First-principles data

Task: estimate the PET-OMat-S (machine-learned potential) result for MgYPd (P-62m).
Answer: formation energy per atom -0.70 eV/atom

Q: What does MACE-MPA-0 (machine-learned potential) give for Sr2AuBiO6 (C2/m)?
A: The formation energy per atom is -1.72 eV/atom.

Task: estimate the HSE06 result for ordered Sc2Si1.5Ge0.5O7 (R-3m).
Answer: formation energy per atom -3.15 eV/atom

Task: estimate the PBEsol result for Na5InF8 (R-3m) (started as C2/m).
Answer: formation energy per atom -2.66 eV/atom

Q: What does PET-OMat-S (machine-learned potential) give for hexagonal barium titanium selenide?
A: The formation energy per atom is -1.49 eV/atom.

Q: What does PBEsol give for Co2WGe3 (P-4m2)?
A: The formation energy per atom is -0.19 eV/atom.

Task: estimate the HSE06 result for Na2O (sodium oxide) (P-3m1).
Answer: formation energy per atom -1.05 eV/atom
When Na2O (anti-fluorite, Fm-3m) is measured, the formation enthalpy is -99.4 kcal/mol (298 K).

Q: What does MS-PBEl give for ordered SnSSe0.5Te0.5 (Cm) (remark: doubtful: it includes the strain energy of another functional's geometry)?
A: The formation energy per atom is -0.21 eV/atom.

Q: What does r2SCAN give for ordered Cu2HgSn0.5Ge0.5Se4 (Amm2)?
A: The formation energy per atom is -0.31 eV/atom.

Q: What does AM05 give for TiW3C2N2 (P3m1) (remark: doubtful: it includes the strain energy of another functional's geometry)?
A: The formation energy per atom is -0.52 eV/atom.

Q: What does PET-OMat-S (machine-learned potential) give for SnTeSe (Pmn21) (remark: doubtful: it relaxed to a cell whose proportions differ from the given one's by over 8%)?
A: The formation energy per atom is -0.17 eV/atom.

Q: What does TPSS give for La2Mo2C3 (C2/m) (remark: doubtful: it includes the strain energy of another functional's geometry)?
A: The formation energy per atom is -0.26 eV/atom.